crystal, space group, case, functional, mean atomic volume [A^3/atom]
Sr2TeO5, Pnma, no spin, r2SCAN, 13.9
triclinic Cu2Zr2O5, No. 2, -, r2SCAN, 13.9
tetragonal Hg5Ga2S8, No. 119, -, r²SCAN+rVV10, 23.8
rhombohedral NaMgScWO6, No. 146, -, r2SCAN, 11.3
monoclinic Ag3PtSbTe4, No. 14, -, r²SCAN+rVV10, 25.2
orthorhombic CmOI, No. 59, -, r²SCAN+rVV10, 28.4
GaAlBN3, P21, -, r2SCAN, 9.9
monoclinic CoTaO4, No. 14, -, r²SCAN+U+rVV10, 10.9
tetragonal Ti2VO6, No. 136, -, r²SCAN+U, 10.2
cubic Fe6GaGe, No. 225, -, r2SCAN, 12.1
orthorhombic La2FeGe4, No. 38, -, PBEsol, 21.2
orthorhombic YIn3O6, No. 73, -, r2SCAN, 13.6
MnAlB, C2/m, -, r2SCAN, 10.4
tetragonal AgInZrTe4, No. 129, -, r²SCAN+rVV10, 29.4
triclinic In2GeSe5, No. 2, -, r²SCAN+rVV10, 25.6
tetragonal Sc2InN3, No. 129, spin-paired calculation, r2SCAN, 15.8